Computed values

Within DFT (PBE), palmierite-type barium orthovanadate is found to have a net magnetization of 0.00 Bohr magnetons per atom.
Al2Co2Lu (P-3m1) was studied in r2SCAN meta-GGA, where its net magnetization equals 0.00 Bohr magnetons per atom.
Within r2SCAN meta-GGA, Ni20Si6Ti3 (Fm-3m) is found to have a net magnetization of 0.00 Bohr magnetons per atom.
Within r2SCAN+U+rVV10, vanadium(II) oxide (VO) (Pm-3m) is found to have a net magnetization of 0.00 Bohr magnetons per atom.
Within r2SCAN+U, cobalt(II) metaphosphate (CoP2O6) (C2) (remark: the magnetic order is undecided) is found to have a net magnetization of 0.00 Bohr magnetons per atom.
Within r2SCAN+rVV10, Cl6CuRb2Rh (Fm-3m) is found to have a net magnetization of 0.00 Bohr magnetons per atom.
manganese diboride (MnB2) (R-3m) was studied in r2SCAN meta-GGA, where its net magnetization equals 0.00 Bohr magnetons per atom. In experiments on MnB2 (AlB2 type, P6/mmm), the saturation moment per atom is 0.0833 μB (bulk magnetic measurements).
Within r2SCAN meta-GGA, Gd2Fe2SiC (Immm) is found to have a net magnetization of 0.00 Bohr magnetons per atom.
Within r2SCAN meta-GGA, vanadium(IV) oxyfluoride (VOF2) (Cc) is found to have a net magnetization of 0.00 Bohr magnetons per atom.
F5H2NTe (P21) was studied in r2SCAN+D4, where its net magnetization equals 0.00 Bohr magnetons per atom.
Within DFT (PBE), CsTl (I4/mmm) is found to have a net magnetization of 0.00 Bohr magnetons per atom.
Within r2SCAN meta-GGA, AcO4Pa (Fd-3m) is found to have a net magnetization of 0.00 Bohr magnetons per atom.
Within r2SCAN meta-GGA, Ba2La4Na2O9 (R-3m) is found to have a net magnetization of 0.00 Bohr magnetons per atom.
B2GdIr2 (Fddd) was studied in r2SCAN meta-GGA, where its net magnetization equals 1.47 Bohr magnetons per atom.
NaLi2B2O4F (Amm2) was studied in r2SCAN meta-GGA, where its net magnetization equals 0.00 Bohr magnetons per atom.
Cs2O6PbSe2 (R-3m) was studied in HSE06 hybrid DFT, where its net magnetization equals 0.00 Bohr magnetons per atom.
Within r2SCAN meta-GGA, CaO6Sr2Te (Fm-3m) is found to have a net magnetization of 0.00 Bohr magnetons per atom.
Within r2SCAN meta-GGA, As2Ni4V (P42/mnm) is found to have a net magnetization of 0.00 Bohr magnetons per atom.
Rb2Se6Zr (P3) was studied in r2SCAN+rVV10, where its net magnetization equals 0.00 Bohr magnetons per atom.
Within DFT (PBE), AsHLiSc (P-6m2) is found to have a net magnetization of 0.00 Bohr magnetons per atom.
Within r2SCAN meta-GGA, BPTa4 (I422) is found to have a net magnetization of 0.00 Bohr magnetons per atom.
Within DFT (PBE), GeMnRh (Ima2) is found to have a net magnetization of 1.28 Bohr magnetons per atom.
AgCr4FeS8 (F-43m) was studied in r2SCAN meta-GGA, where its net magnetization equals 0.50 Bohr magnetons per atom.
Within r2SCAN meta-GGA, NH4I7 (R3m) is found to have a net magnetization of 0.00 Bohr magnetons per atom.
Within r2SCAN meta-GGA, Yb2Al3Sn3 (Pmmm) is found to have a net magnetization of 0.00 Bohr magnetons per atom.
KO5ScV3 (P2/m) was studied in r2SCAN+U (remark: the magnetic order is undecided), where its net magnetization equals 0.15 Bohr magnetons per atom.
Sr2C2S (P4/nmm) was studied in r2SCAN meta-GGA, where its net magnetization equals 0.00 Bohr magnetons per atom.
As2CeNi (P4/nmm) was studied in r2SCAN meta-GGA, where its net magnetization equals 0.01 Bohr magnetons per atom.
Within r2SCAN+rVV10, chloryl fluoride (ClO2F) (P212121) is found to have a net magnetization of 0.00 Bohr magnetons per atom.
Pd3S4Se2 (P21/c) was studied in r2SCAN meta-GGA, where its net magnetization equals 0.00 Bohr magnetons per atom.
Within HSE06 hybrid DFT, trilithium tantalate (Li3TaO4) (Pmn21) is found to have a net magnetization of 0.00 Bohr magnetons per atom.
osmium(V) chloride (OsCl5) (C2/m) was studied in r2SCAN+rVV10, where its net magnetization equals 0.00 Bohr magnetons per atom.